Simulation summary

Compound, Space group, Case, Method, Remark, Calculated bandgap [eV], lab value
AlB3N4, Pm, +5.4% shear strain between [100] and [010], LDA, -, 2.57, -
Sn2GeSiO8, #5, "+3% uniaxial strain along [100], other dimensions held", RPBE, -, 2.42, -
TiTaN2, #123, +3% biaxial strain in the (001) plane, PBEsol, -, 0.00, -
Se, #152, -, GLLB-SC, -, 0.87, band gap 1.8 eV (298 K)
hexagonal GeO2, -, -, SCAN, -, 3.75, "band gap 6.6 eV (hexagonal, quartz type)"
ScGaAs2, #156, at 4 GPa, SCAN, -, 1.21, -
SrCaGaTaO6, #82, -, mBJ, -, 5.45, -
W2Se3S, #6, -, HSE06@PBE, -, 1.41, -
orthorhombic SiS2, #72, -, PBEsol+D3(BJ), -, 2.52, -
Ti3Se5S, -, "sheet, +0.5% biaxial strain in its plane", GFN1-xTB (tight binding), doubtful: so small a gap may close between the k-points, 0.04, -
NaLiLa2Hf4O12, #1, -, PBEsol+U, -, 3.71, -
Zr2FeB2, #127, +3.6% shear strain between [001] and [100], PBE, -, 0.00, -